Calculated properties

Task: estimate the r²SCAN result for a freestanding 0.52 nm (100) film of NbAs (I4₁md) ([001] transport, 3 ML slab, 300 K) (remark: not checked against measurements; magnetic here, unlike the bulk, perhaps spuriously).
Answer: ballistic conductance per width (Fermi level shifted by -0.2 eV) 1.48 G₀/nm, ballistic conductance per width (Fermi level shifted by -0.1 eV) 1.54 G₀/nm, ballistic conductance per width (Fermi level shifted by +0.1 eV) 1.15 G₀/nm and ballistic conductance per width (Fermi level shifted by +0.2 eV) 1.48 G₀/nm

Q: What does RPBE on rescaled r2SCAN geometries give for a freestanding 0.75 nm (110) film of CoSi₂ (Fm3̄m) (4 atomic layers thick, top surface covered by an ordered fluorine overlayer at 5 atoms nm⁻², T = 300 K, current ∥ [001]) (remark: not checked against measurements)?
A: The ballistic conductance per width is 3.31 G₀/nm, the ballistic conductance per cross-sectional area is 0.337 ×10¹⁵ S/m², the ratio to the bulk's ballistic conductance per area is 0.428, the ratio to the bulk's conductivity (at the same constant relaxation time) is 0.148 and the ratio to the clean film's ballistic conductance (along the same crystal direction) is 0.519.